Simulation summary

At the hybrid DFT (HSE06) level, PdZn₂Cl₈ in C2/m shows a calculated Eg of 2.07 eV. At the DFT (r2SCAN) level, Ir₃Mg in Cmmm shows an enthalpy of formation of -0.22 eV/atom. At the r²SCAN+rVV10 level, YO in P-3m1 shows an avg. Bader vol. (Y) of 17.7 Å³ and an avg. Bader vol. (O) of 15.1 Å³. According to hybrid DFT (HSE06), V₂OF₇ in Pc has a largest sphere-integrated V moment magnitude of 0.73 Bohr magnetons. At the DFT (r2SCAN) level, Au₃Cu₂V in P4/mmm shows a net spin moment of 0.00 μB per atom. At the DFT (r2SCAN) level, Y₂PSe in R3̄m shows a reflectance at a wavelength of 450 nm of 24 %, a reflectance at a wavelength of 550 nm of 16 %, a reflectance at a wavelength of 633 nm of 9 % and a reflectance at a wavelength of 650 nm of 9 %. At the r²SCAN+rVV10 level, C₂₄H₂₄O₂S₆ in P1̄ shows a 3p-projected electron count per S site in the occupied bands of 3.8 and a VBM-referenced center of mass of the occupied S 3p partial DOS of -4.32 eV. According to DFT (r2SCAN), AlAg₂Pd₈ in C2/m has an interband contribution to ε2 at 0.5 eV of 78, an interband contribution to ε2 at 0.75 eV of 58, an interband contribution to ε2 at 1 eV of 46, an interband contribution to ε2 at 1.25 eV of 36, an interband contribution to ε2 at 1.5 eV of 28 and an interband contribution to ε2 at 2 eV of 19.